First-principles data

compound, case, theory, remark, initial-state Zn 1s binding-energy shift (relative to its element's mean in the defect-free film) [eV], initial-state Zn 1s binding-energy shift (relative to the same atom without the defect) [eV]
low-density amorphous InGaZnO4 (5.53 g/cm³), "Zn atom (bonded to 4 O; 2.74 Å from the defect) at interstitial H (charge -1; as a hydroxyl; nearest metals Ga at 2.3 Å, Zn at 2.4 Å, Zn at 2.7 Å, Ga at 2.8 Å and In at 2.9 Å)", r²SCAN, "not checked against measurements; a learned potential made the glass; metals trap two of the electrons, and in HSE06 such forms are almost never as stable as charge +1; without the cell's charged background, about 0.2 eV higher per unit of positive charge; with the core hole its sign may differ", 0.12, 0.18